When a Cl atom (bonded to Ti of the surface) of the adsorbed product of the step AlCl3 → AlCl2* + Cl* on bare (100) face of TiN (surface coverage 0.86 nm⁻²) is calculated with RPBE ΔSCF on r²SCAN+rVV10 geometries (remark: its lab check passed, but had no case like this; the product may have lower forms), the binding energy of the Cl 2p3/2 photoemission line (zero at the Fermi level, calibrated using one measured line) is 197.96 eV.
When a Cl atom (bonded to Zr, and to Al of the surface; one of 2 alike) of intact adsorbed ZrCl4 on clean surface of Al2O3 in the amorphous phase (surface coverage 0.90 nm⁻²) is calculated with PBEsol ΔSCF on r²SCAN+rVV10 geometries (remark: its lab check passed, but had no case like this; one small patch, and a learned potential made the glass; at best metastable, as a reacted form is lower), the Cl 2p3/2 binding energy (referenced to the vacuum level of the adsorbate-free surface, calibrated to one measured line) is 205.34 eV.
We ran PBEsol ΔSCF on r²SCAN+rVV10 geometries on a Cl atom (bonded to Si; one of 3 alike) of intact adsorbed SiCl4 on amorphous HfO2 with 6.7 F per nm² (coverage 0.84 per nm²) (remark: its lab check passed, but had no case like this; one small patch, and a learned potential made the glass; the surface is metastable, as it has a lower form; at best metastable, as a reacted form is lower) and found that its Cl 2p3/2 binding energy (referenced to the vacuum level of the adsorbate-free surface, calibrated to one measured line) is 206.55 eV.
When a Cl atom (bonded to Si, and to Ti of the surface; one of 2 alike) of intact adsorbed SiHCl3 on clean (101)-oriented anatase-type TiO2 surface (surface coverage 0.86 nm⁻²) is calculated with PBEsol ΔSCF on r²SCAN+rVV10 geometries (remark: its lab check passed, but had no case like this; at best metastable, as a reacted form is lower), the Cl 2p3/2 binding energy (referenced to the vacuum level of the adsorbate-free surface, calibrated to one measured line) is 205.90 eV.
We ran HSE06 ΔSCF on r²SCAN+rVV10 geometries on a Cl atom (in Cl3Ti; bonded to Ti, and to In of the surface) of reacted TiCl4 (split into Cl3Ti (on In and O) and Cl (on In)) on clean In2O3(111) (bixbyite, space group Ia-3) (surface coverage 0.56 nm⁻²) (remark: its lab check passed, but had no case like this; other products may be lower) and found that its Cl 2p3/2 binding energy (referenced to the vacuum level of the adsorbate-free surface, calibrated to one measured line) is 203.86 eV.
When a Cl atom (bonded to W; one of 2 alike) of intact adsorbed WCl5 on Ru(0001) surface with a 1/4 ML p(2×2) oxygen adlayer in hcp hollow sites (surface coverage 0.99 nm⁻²) is calculated with PBEsol ΔSCF on r²SCAN+rVV10 geometries (remark: its lab check passed, but had no case like this), the binding energy of the Cl 2p3/2 photoemission line (zero at the Fermi level, calibrated using one measured line) is 197.64 eV.
When a Cl atom (bonded to Mo, and to 2 Rh of the surface; one of 2 alike) of intact adsorbed MoOCl4 on clean Rh(111) (surface coverage 1.01 nm⁻²) is calculated with r²SCAN ΔSCF on r²SCAN+rVV10 geometries (remark: its lab check passed, but had no case like this; at best metastable, as a reacted form is lower), the binding energy of the Cl 2p3/2 photoemission line (zero at the Fermi level, calibrated using one measured line) is 198.83 eV.
When a Cl atom (bonded to Hf) of intact adsorbed HfCl4 on clean Pt(111) (surface coverage 0.94 nm⁻²) is calculated with r²SCAN ΔSCF on r²SCAN+rVV10 geometries (remark: its lab check passed, but had no case like this; a charge-transfer final state, so the main line may lie higher), the binding energy of the Cl 2p3/2 photoemission line (zero at the Fermi level, calibrated using one measured line) is 198.04 eV.
When a Cl atom (in ClSi; bonded to Si) of reacted SiCl2 (split into ClSi (on W) and Cl (on W)) on clean W(110) (surface coverage 0.88 nm⁻²) is calculated with PBEsol ΔSCF on r²SCAN+rVV10 geometries (remark: its lab check passed, but had no case like this; other products may be lower), the binding energy of the Cl 2p3/2 photoemission line (zero at the Fermi level, calibrated using one measured line) is 198.98 eV.
When a Cl atom (bonded to Hf; Cl-Hf 2.37 Å; one of 2 alike) of intact adsorbed HfCl4 on clean Si(111)-(2×2) adatom–rest-atom surface (surface coverage 0.65 nm⁻²) is calculated with PBEsol ΔSCF on r²SCAN+rVV10 geometries (remark: its lab check passed, but had no case like this; the real surface's full reconstruction is left out; partly dissociated, with a bond stretched by over 18%; at best metastable, as a reacted form is lower), the Cl 2p3/2 binding energy (referenced to the vacuum level of the adsorbate-free surface, calibrated to one measured line) is 203.52 eV.
We ran PBEsol ΔSCF on HSE06 geometries on an added Cl atom (bonded to 3 Al at 2.26 to 2.44 Å; 5.2 Å into the amorphous Al2O3 from the interface) at an O vacancy with added Cl (charge +1; 5.2 Å into the amorphous Al2O3 from the interface) in a stack of a-Al2O3-coated a-InGaZnO4 (remark: atoms' shifts narrowly missed their lab check; one small model of the interface) and found that its core-level Cl 2p3/2 binding energy (on a scale that puts the mean O 1s line of the amorphous Al2O3 at 531 eV, calibrated to one measured line of each element) is 200.32 eV.
When a Cl atom (in Cl3Si; bonded to Si; Cl-Si 2.11 Å) of the adsorbed product of the step Si2Cl6 → SiCl3* + SiCl3* (SiCl3 = trichlorosilyl) on bare MgO(100) (coverage 0.71 per nm²) is calculated with r²SCAN ΔSCF on r²SCAN+rVV10 geometries (remark: its lab check passed, but had no case like this; the product may have lower forms), the Cl 2p3/2 binding energy (referenced to the vacuum level of the adsorbate-free surface, calibrated to one measured line) is 203.03 eV.
When a Cl atom (bonded to Al; accepting an H bond from O; one of 2 alike) of intact adsorbed AlCl3 on α-quartz SiO2(10-10) with 7.6 vicinal silanols per nm² (coverage 0.76 per nm²) is calculated with HSE06 ΔSCF on r²SCAN+rVV10 geometries (remark: its lab check passed, but had no case like this), the Cl 2p3/2 binding energy (referenced to the vacuum level of the adsorbate-free surface, calibrated to one measured line) is 205.04 eV.
We ran PBEsol ΔSCF on r²SCAN+rVV10 geometries on a Cl atom (in Cl3Ti; bonded to Ti, and to Zr of the surface; Cl-Ti 2.36 Å, Cl-surface Zr 2.72 Å) of the adsorbed product of the step O-H* + TiCl4 → O-TiCl3* + HCl on surface-hydroxylated m-ZrO2(-111) (4.5 OH_br/nm²) (surface coverage 0.75 nm⁻²) (remark: its lab check passed, but had no case like this; the product may have lower forms) and found that its Cl 2p3/2 binding energy (referenced to the vacuum level of the adsorbate-free surface, calibrated to one measured line) is 203.91 eV.
When a Cl atom (in Cl4Nb; bonded to Nb) of reacted NbCl5 (split into Cl4Nb (on Ir and O) and Cl (on Ir)) on Ir(111), with a quarter layer of O in fcc hollows (2×2) (coverage 0.98 per nm²) is calculated with RPBE ΔSCF on r²SCAN+rVV10 geometries (remark: its lab check passed, but had no case like this; other products may be lower), the binding energy of the Cl 2p3/2 photoemission line (zero at the Fermi level, calibrated using one measured line) is 197.63 eV.
When a Cl atom (in BCl2; bonded to B; accepting an H bond from O; one of 2 alike) of the adsorbed product of the step O-H* + BCl3 → O-BCl2* + HCl on hydroxylated ZnO(10-10) surface of wurtzite with 3.0 terminal OH, 3.0 bridging OH and 3.0 H2O molecules per nm² (surface coverage 0.75 nm⁻²) is calculated with PBEsol ΔSCF on r²SCAN+rVV10 geometries (remark: its lab check passed, but had no case like this; the product may have lower forms), the Cl 2p3/2 binding energy (referenced to the vacuum level of the adsorbate-free surface, calibrated to one measured line) is 203.66 eV.
When a Cl atom (in Cl2HSi; bonded to Si, and to Cu of the surface) of reacted SiHCl3 (split into Cl2HSi (on Cu) and Cl (on Cu)) on clean Cu(100) (surface coverage 0.99 nm⁻²) is calculated with RPBE ΔSCF on r²SCAN+rVV10 geometries (remark: its lab check passed, but had no case like this; other products may be lower), the binding energy of the Cl 2p3/2 photoemission line (zero at the Fermi level, calibrated using one measured line) is 198.97 eV.
When a Cl atom (bonded to Al, and to Si of the surface) of intact adsorbed AlCl3 on adsorbate-free (100) surface of Si0.5Ge0.5 with p(2×2)-ordered tilted dimers (surface coverage 0.82 nm⁻²) is calculated with PBEsol ΔSCF on r²SCAN+rVV10 geometries (remark: its lab check passed, but had no case like this; one random arrangement of the alloy), the Cl 2p3/2 binding energy (referenced to the vacuum level of the adsorbate-free surface, calibrated to one measured line) is 204.52 eV.
We ran HSE06 ΔSCF on r²SCAN+rVV10 geometries on a Cl atom (bonded to Mo, and to Y of the surface; Cl-Mo 2.67 Å, Cl-surface Y 2.77 Å) of intact adsorbed MoO2Cl2 on bare bixbyite Y2O3(111) (coverage 0.52 per nm²) (remark: its lab check passed, but had no case like this; partly dissociated, with a bond stretched by over 18%; at best metastable, as a reacted form is lower) and found that its Cl 2p3/2 binding energy (referenced to the vacuum level of the adsorbate-free surface, calibrated to one measured line) is 203.49 eV.
We ran RPBE ΔSCF on r²SCAN+rVV10 geometries on a Cl atom (bonded to Ga, and to Si of the surface; one of 2 alike) of intact adsorbed GaCl3 on pristine CoSi2(111) terminated by a complete Si–Co–Si triple layer (surface coverage 0.91 nm⁻²) (remark: its lab check passed, but had no case like this; partly dissociated, with a bond stretched by over 18%; at best metastable, as a reacted form is lower) and found that its binding energy of the Cl 2p3/2 photoemission line (zero at the Fermi level, calibrated using one measured line) is 198.71 eV.
When a Cl atom (bonded to Ge of the surface; accepting an H bond from O) of reacted Cl2 (split into Cl (on Ge) and Cl (with no bond to the surface)) on dimerized Ge(100) (2×1) fully covered by OH/H pairs, one per dimer, with the OH groups in line along one side of the row (surface coverage 0.78 nm⁻²) is calculated with HSE06 ΔSCF on r²SCAN+rVV10 geometries (remark: other products may be lower), the Cl 2p3/2 binding energy (referenced to the vacuum level of the adsorbate-free surface, calibrated to one measured line) is 203.39 eV.
We ran r²SCAN ΔSCF on r²SCAN+rVV10 geometries on a Cl atom (in Cl4Si2; bonded to Si; one of 2 alike) of reacted Si2Cl6 (split into Cl4Si2 (on Ga and N) and 2 × Cl (on Ga)) on bare (10-10) face of GaN (surface coverage 1.01 nm⁻²) (remark: its lab check passed, but had no case like this; other products may be lower) and found that its Cl 2p3/2 binding energy (referenced to the vacuum level of the adsorbate-free surface, calibrated to one measured line) is 205.02 eV.
When a Cl atom (in Cl3Si; bonded to Si; one of 3 alike) of the adsorbed product of the step SiCl3* → SiCl2* + Cl* (earlier: Si2Cl6 dissociates at its bond to SiCl3; SiCl3 = trichlorosilyl) on bare (0001) β-Si3N4 (surface coverage 0.67 nm⁻²) is calculated with HSE06 ΔSCF on r²SCAN+rVV10 geometries (remark: its lab check passed, but had no case like this; the surface is metastable, as it has a lower form; the product may have lower forms), the Cl 2p3/2 binding energy (referenced to the vacuum level of the adsorbate-free surface, calibrated to one measured line) is 204.55 eV.
We ran r²SCAN ΔSCF on r²SCAN+rVV10 geometries on a Cl atom (bonded to Cu of the surface) of reacted SiCl4 (split into Cl3Si (on Cu and O) and Cl (on Cu)) on bare (111) face of Cu2O (surface coverage 0.81 nm⁻²) (remark: its lab check passed, but had no case like this; another termination may be more stable; the surface is metastable, as it has a lower form; includes a rearrangement of the slab; other products may be lower) and found that its Cl 2p3/2 binding energy (referenced to the vacuum level of the adsorbate-free surface, calibrated to one measured line) is 203.09 eV.